DFT results

## GaBN2 [P-6m2]
rev-vdW-DF2 results
remark: without LO-TO splitting
top optical phonon: 1035 cm-1

## hexagonal ZrSiC2 [P63mc, No. 186]
optB86b-vdW results
volume: 13.3 Å³/atom

## Ga4AsN3 [Cm]
DFT (LDA) results
volume: 13.7 Å³/atom

## Re6SnGeC2 [P4/mmm]
PET-OMat-S (machine-learned potential) results
volume: 14.1 Å³/atom